InGaZnO₄ (amorphous, low density, 5.53 g/cm³), Zn atom (bonded to 4 O; 2.56 Å from the defect) at interstitial H (charge +1; as a hydroxyl; nearest metals Ga at 2.3 Å, Zn at 2.6 Å, Zn at 2.7 Å, Ga at 2.9 Å and In at 3.1 Å) by r2SCAN meta-GGA (remark: such values missed their lab check; a learned potential made the glass) -> C_Q (e²qQ/h) of ⁶⁷Zn 27.1 MHz, quadrupolar asymmetry parameter ηQ 0.31